Crystal; Space group; System; Functional; Result; experiment
Hf5N6Ta; C2/m, #12; -; DFT-r2SCAN; "ρ_calc 14.03 g/cm^3; signed distance to the hull of all other phases (positive above) 88 meV/atom; cohesion energy 7.45 eV/atom; Fermi-level density of states 0.31 per eV per atom"; -
Co2SiTi; P4/mmm, #123; -; DFT-r2SCAN; "ρ_calc 6.78 g/cm^3; signed distance to the hull of all other phases (positive above) 243 meV/atom; cohesion energy 5.14 eV/atom; Fermi-level density of states 0.39 per eV per atom"; -
AlCa2LiMg2N4; P-1, #2; -; DFT-r2SCAN; "ρ_calc 2.93 g/cm^3; signed distance to the hull of all other phases (positive above) 17 meV/atom; cohesion energy 4.28 eV/atom"; -
Al3HO5; P1, #1; -; DFT-r2SCAN; "ρ_calc 3.67 g/cm^3; signed distance to the hull of all other phases (positive above) 29 meV/atom; cohesion energy 5.95 eV/atom"; -
double perovskite Ba2MgMoO6; -; -; DFT-r2SCAN; "ρ_calc 6.15 g/cm^3; signed distance to the hull of all other phases (positive above) -38 meV/atom; cohesion energy 5.73 eV/atom"; -
La2SeSiSr2Te2; R-3m, #166; -; r2SCAN+rVV10; "ρ_calc 5.12 g/cm^3; signed distance to the hull of all other phases (positive above) 45 meV/atom; cohesion energy 4.88 eV/atom"; -
Na3NbO4; P1, #1; non-spin-polarized; DFT-r2SCAN; "ρ_calc 3.80 g/cm^3; cohesion energy 5.03 eV/atom"; Na3NbO4 (monoclinic, C2/m): density = 3.84 g/cm³
CdMg2S3; Cmc21, #36; -; r2SCAN+rVV10; "ρ_calc 3.07 g/cm^3; signed distance to the hull of all other phases (positive above) 31 meV/atom; cohesion energy 3.72 eV/atom"; -
B8PtTa7; Pmmn, #59; -; DFT-r2SCAN; "ρ_calc 14.50 g/cm^3; signed distance to the hull of all other phases (positive above) 6 meV/atom; cohesion energy 7.77 eV/atom; Fermi-level density of states 0.25 per eV per atom"; -
Ba4PbSb2; I-42d, #122; -; DFT-r2SCAN; "ρ_calc 5.57 g/cm^3; signed distance to the hull of all other phases (positive above) 89 meV/atom; cohesion energy 3.36 eV/atom; Fermi-level density of states 0.18 per eV per atom"; -
Bi3O6Y; I-42m, #121; -; r2SCAN+U; "ρ_calc 7.95 g/cm^3; signed distance to the hull of all other phases (positive above) 15 meV/atom"; -
Ga3Sc; P63/mmc, #194; -; DFT-r2SCAN; "ρ_calc 6.16 g/cm^3; signed distance to the hull of all other phases (positive above) 48 meV/atom; cohesion energy 3.60 eV/atom; Fermi-level density of states 0.31 per eV per atom"; -
NNaS25Sc3Ta4Ti6; P3, #143; -; DFT-r2SCAN; "ρ_calc 3.55 g/cm^3; signed distance to the hull of all other phases (positive above) 37 meV/atom; cohesion energy 5.28 eV/atom; Fermi-level density of states 0.24 per eV per atom"; -
N10Ti4Zr5; P-1, #2; -; DFT-r2SCAN; "ρ_calc 6.06 g/cm^3; signed distance to the hull of all other phases (positive above) 33 meV/atom; cohesion energy 6.86 eV/atom; Fermi-level density of states 0.29 per eV per atom"; -
Ti3W3C5N; P63mc; -; DFT-r2SCAN; "ρ_calc 10.55 g/cm^3; signed distance to the hull of all other phases (positive above) 11 meV/atom; cohesion energy 7.49 eV/atom; Fermi-level density of states 0.30 per eV per atom"; -
CaHfN15OY14; Imm2, #44; -; r2SCAN+rVV10; "ρ_calc 6.14 g/cm^3; signed distance to the hull of all other phases (positive above) 12 meV/atom; cohesion energy 6.63 eV/atom; Fermi-level density of states 0.08 per eV per atom"; -
Cu3Si; I4/mmm, #139; -; DFT-r2SCAN; "ρ_calc 7.83 g/cm^3; signed distance to the hull of all other phases (positive above) 35 meV/atom; cohesion energy 4.13 eV/atom; Fermi-level density of states 0.23 per eV per atom"; -
BaSr2GeI2; C2/m; -; r2SCAN+rVV10; "ρ_calc 4.39 g/cm^3; signed distance to the hull of all other phases (positive above) 17 meV/atom; cohesion energy 3.55 eV/atom"; -
FeNiPt; Cmcm, #63; -; DFT-r2SCAN; "ρ_calc 13.37 g/cm^3; signed distance to the hull of all other phases (positive above) 42 meV/atom; cohesion energy 5.23 eV/atom; Fermi-level density of states 0.59 per eV per atom"; -
K2ReO3; Immm; -; DFT-PBEsol; "ρ_calc 4.89 g/cm^3; signed distance to the hull of all other phases (positive above) 126 meV/atom; Fermi-level density of states 0.07 per eV per atom"; -
N12Na3Ta7; C2/m, #12; -; DFT-r2SCAN; "ρ_calc 9.48 g/cm^3; signed distance to the hull of all other phases (positive above) 85 meV/atom; cohesion energy 6.40 eV/atom; Fermi-level density of states 0.18 per eV per atom"; -
NTaW; P4/nmm, #129; -; DFT-r2SCAN; "ρ_calc 16.88 g/cm^3; signed distance to the hull of all other phases (positive above) 78 meV/atom; cohesion energy 7.73 eV/atom; Fermi-level density of states 0.22 per eV per atom"; -
PdF2-type F2Ni; -; -; r2SCAN+U; "ρ_calc 5.28 g/cm^3; signed distance to the hull of all other phases (positive above) 41 meV/atom"; F2Ni (tetragonal, P42/mnm): density = 4.7 g/cm³
C2NbSc; R-3m, #166; -; DFT-r2SCAN; "ρ_calc 5.71 g/cm^3; signed distance to the hull of all other phases (positive above) -39 meV/atom; cohesion energy 7.16 eV/atom; Fermi-level density of states 0.13 per eV per atom"; -
B2Nb2Si; Pmmn, #59; -; DFT-PBEsol; "ρ_calc 6.84 g/cm^3; signed distance to the hull of all other phases (positive above) 37 meV/atom; Fermi-level density of states 0.21 per eV per atom"; -
Pd4TiZn3; P21/m, #11; -; DFT-r2SCAN; "ρ_calc 9.73 g/cm^3; signed distance to the hull of all other phases (positive above) 21 meV/atom; cohesion energy 3.78 eV/atom; Fermi-level density of states 0.38 per eV per atom"; -
H6RuSr2; Fm-3m, #225; -; DFT-r2SCAN; "ρ_calc 4.29 g/cm^3; signed distance to the hull of all other phases (positive above) -260 meV/atom; cohesion energy 3.36 eV/atom"; density = 4.25 g/cm³ (fluorite-type metal lattice)
BaZr6C3O6; P-31m; -; DFT-PBEsol; "ρ_calc 5.54 g/cm^3; signed distance to the hull of all other phases (positive above) 92 meV/atom; Fermi-level density of states 0.18 per eV per atom"; -
Cd6GeHg3Li2Se8Te4; P-4, #81; -; r2SCAN+rVV10; "ρ_calc 5.96 g/cm^3; cohesion energy 2.60 eV/atom"; -
O3TiZn; Imma, #74; -; DFT-r2SCAN; "ρ_calc 4.82 g/cm^3; signed distance to the hull of all other phases (positive above) 10 meV/atom; cohesion energy 5.59 eV/atom"; O3TiZn (R-3): density = 5.12 g/cm³ (298 K)
Ag7Ga8RuS12Te4; P1, #1; -; DFT-r2SCAN; "ρ_calc 5.14 g/cm^3; signed distance to the hull of all other phases (positive above) 100 meV/atom; cohesion energy 3.40 eV/atom"; -
C10Ga3SnTa14Tl; P3m1, #156; -; DFT-r2SCAN; "ρ_calc 13.46 g/cm^3; cohesion energy 7.53 eV/atom; Fermi-level density of states 0.229 per eV per atom"; -